{"compound": "WMo", "space_group": "Cmme", "system": "(010) surface, 6.7 Å film", "method": "DFT (PBEsol)", "surface energy [J/m²]": 3.4}
{"compound": "hexagonal ferrous telluride", "space_group": "#194", "system": "(101̄0) surface plane, film thickness 7.1 Å", "method": "DFT-LDA", "remark": "doubtful: it includes the strain energy of another functional's geometry", "surface energy [J/m²]": 1.0}
{"compound": "orthorhombic Fe₂CoPt", "space_group": "#71", "system": "(0 1 0) surface plane, film thickness 6.4 Å", "method": "r2SCAN meta-GGA", "remark": "doubtful: it includes the strain energy of another functional's geometry", "surface energy [J/m²]": 2.1}
{"compound": "trigonal PdNiBi₂", "space_group": "#164", "system": "(112̄0) surface plane, film thickness 8.4 Å", "method": "MACE-MPA-0 (machine-learned potential)", "surface energy [J/m²]": 0.7}
{"compound": "trigonal CuAl₃", "space_group": "#164", "system": "(101̄0) surface plane, film thickness 9.6 Å", "method": "PET-OMAD-S (machine-learned potential)", "surface energy [J/m²]": 0.8}
{"compound": "wurtzite aluminium arsenide", "space_group": "#186", "system": "(101̄0) surface plane, film thickness 10.5 Å", "method": "PBE+D3(BJ)", "remark": "doubtful: it includes the strain energy of another functional's geometry", "surface energy [J/m²]": 0.9}
{"compound": "ZnSnO3", "space_group": "C2/m", "system": "(001) surface, 6.0 Å film", "method": "MACE-MPA-0+D3(BJ) (machine-learned potential)", "surface energy [J/m²]": 0.9}
{"compound": "tetragonal LaIrSi₃", "space_group": "#107", "system": "(1 0 0) surface plane, film thickness 6.4 Å", "method": "MACE-MPA-0 (machine-learned potential)", "surface energy [J/m²]": 1.2}